Calculated properties

Compound & Symmetry & Method & Result \\
\hline
Cu2InGaS4 & I-42m & r²SCAN & rms thermal displacement of Cu atoms parallel to c at 298 K 0.127 Å; rms displacement of Cu perpendicular to c at 298 K 0.124 Å; rms thermal displacement of In atoms parallel to c at 298 K 0.104 Å; rms displacement of In perpendicular to c at 298 K 0.097 Å; rms thermal displacement of Ga atoms parallel to c at 298 K 0.092 Å; rms displacement of Ga perpendicular to c at 298 K 0.092 Å \\
rhombohedral MnFe$_2$Sb$_2$(PO$_4$)$_6$ & #148 & r2SCAN+U & rms thermal displacement of P atoms parallel to c at 298 K 0.073 Å; rms displacement of P perpendicular to c at 298 K 0.066 Å; rms thermal displacement of O atoms parallel to c at 298 K 0.117 Å; rms displacement of O perpendicular to c at 298 K 0.105 Å \\